Computed values

Q: What does r²SCAN give for Hf6PtAu [Pm-3, No. 200]?
A: The enthalpy of formation is -0.43 eV/atom.

Task: estimate the r²SCAN+rVV10 result for SrPdSnSb [Cmcm, No. 63].
Answer: enthalpy of formation -0.79 eV/atom